First-principles data

Compound & Symmetry & Functional & Result \\
\hline
Bi$_{3}$SeBr$_{7}$ & P3m1 & hybrid DFT (HSE06) & calculated smallest valence-to-conduction band separation at the same k-point 3.08 eV; calculated band gap in the presence of spin-orbit coupling 2.10 eV; calculated smallest direct gap including spin–orbit coupling (SOC) 2.24 eV \\
Sr$_{6}$NbO$_{8}$ & Fm$\bar{3}$m & hybrid DFT (HSE06) & maximum absolute local magnetic moment on Nb (atomic-sphere integration) 0.46 μB \\